Calculated properties

the gas-phase reaction BiH2(iBu) → BiH2 + iBu
functional: a collision-limit estimate on r2SCAN-D4//PBE0-D3(BJ)
remark: not checked against measurements
log10 of an upper bound on the high-pressure rate constant in s⁻¹ (200 °C): -0.3
log10 of an upper bound on the high-pressure rate constant in s⁻¹ (300 °C): 3.1
log10 of an upper bound on the high-pressure rate constant in s⁻¹ (400 °C): 5.4

gas-phase reaction SiCl2(OH2) → SiCl2 + H2O
functional: a collision-limit estimate on CCSD(T)//PBE0-D3(BJ)
remark: not checked against measurements; at the collision or kT/h limit
log10 of an upper bound on the high-pressure rate constant in s⁻¹ (300 °C): 13.1
log10 of an upper bound on the high-pressure rate constant in s⁻¹ (400 °C): 13.1

the gas-phase reaction Cu(NH2) → Cu + NH2
functional: a collision-limit estimate on PBE0-D3(BJ)
remark: not checked against measurements
log10 of an upper bound on the high-pressure rate constant in s⁻¹ (200 °C): -10.6
log10 of an upper bound on the high-pressure rate constant in s⁻¹ (300 °C): -6.0
log10 of an upper bound on the high-pressure rate constant in s⁻¹ (400 °C): -2.8

gas-phase reaction Ti(MeCp)(NMe2)3 → Ti(MeCp)(NMe2)2 + NMe2
functional: a collision-limit estimate on CCSD(T)//PBE0-D3(BJ)
remark: not checked against measurements
log10 of an upper bound on the high-pressure rate constant in s⁻¹ (200 °C): -12.6
log10 of an upper bound on the high-pressure rate constant in s⁻¹ (300 °C): -6.9
log10 of an upper bound on the high-pressure rate constant in s⁻¹ (400 °C): -2.9

gas-phase reaction Hf(MeCp)(OH)3 → Hf(MeCp)(OH)2 + OH
functional: a collision-limit estimate on PBE0-D3(BJ)
remark: not checked against measurements
log10 of an upper bound on the high-pressure rate constant in s⁻¹ (200 °C): -37.0
log10 of an upper bound on the high-pressure rate constant in s⁻¹ (300 °C): -27.5
log10 of an upper bound on the high-pressure rate constant in s⁻¹ (400 °C): -20.8

the gas-phase reaction SiF(OMe)3 → SiF(OMe)2 + OMe
functional: a collision-limit estimate on ωB97M(2)//PBE0-D3(BJ)
remark: not checked against measurements
log10 of an upper bound on the high-pressure rate constant in s⁻¹ (200 °C): -37.6
log10 of an upper bound on the high-pressure rate constant in s⁻¹ (300 °C): -27.5
log10 of an upper bound on the high-pressure rate constant in s⁻¹ (400 °C): -20.5

the gas-phase reaction SnCl2(NMe2)2 → SnCl(NMe2)2 + Cl
functional: a collision-limit estimate on CCSD(T)//PBE0-D3(BJ)
remark: not checked against measurements; the program warned about an electronic state
log10 of an upper bound on the high-pressure rate constant in s⁻¹ (200 °C): -25.1
log10 of an upper bound on the high-pressure rate constant in s⁻¹ (300 °C): -17.6
log10 of an upper bound on the high-pressure rate constant in s⁻¹ (400 °C): -12.4

gas-phase reaction AsCl2I → AsCl2 + I
functional: a collision-limit estimate on CCSD(T)//PBE0-D3(BJ)
remark: not checked against measurements
log10 of an upper bound on the high-pressure rate constant in s⁻¹ (200 °C): -3.9
log10 of an upper bound on the high-pressure rate constant in s⁻¹ (300 °C): -0.4
log10 of an upper bound on the high-pressure rate constant in s⁻¹ (400 °C): 2.0

gas-phase reaction HfCpEt3 → HfCpEt2 + Et
functional: a collision-limit estimate on ωB97M-V//PBE0-D3(BJ)
remark: not checked against measurements
log10 of an upper bound on the high-pressure rate constant in s⁻¹ (200 °C): -14.5
log10 of an upper bound on the high-pressure rate constant in s⁻¹ (300 °C): -8.5
log10 of an upper bound on the high-pressure rate constant in s⁻¹ (400 °C): -4.3

gas-phase reaction [NbBr5]2 → 2 NbBr5
functional: a collision-limit estimate on ωB97M(2)//PBE0-D3(BJ)
remark: not checked against measurements
log10 of an upper bound on the high-pressure rate constant in s⁻¹ (200 °C): 11.8

gas-phase reaction MgCl → Mg + Cl
functional: a collision-limit estimate on CCSD(T)//PBE0-D3(BJ)
remark: not checked against measurements
log10 of an upper bound on the high-pressure rate constant in s⁻¹ (200 °C): -19.5
log10 of an upper bound on the high-pressure rate constant in s⁻¹ (300 °C): -13.6
log10 of an upper bound on the high-pressure rate constant in s⁻¹ (400 °C): -9.5

the gas-phase reaction [ScH3]2 → 2 ScH3
functional: a collision-limit estimate on r2SCAN-D4//PBE0-D3(BJ)
remark: not checked against measurements
log10 of an upper bound on the high-pressure rate constant in s⁻¹ (200 °C): -12.1
log10 of an upper bound on the high-pressure rate constant in s⁻¹ (300 °C): -6.6
log10 of an upper bound on the high-pressure rate constant in s⁻¹ (400 °C): -2.8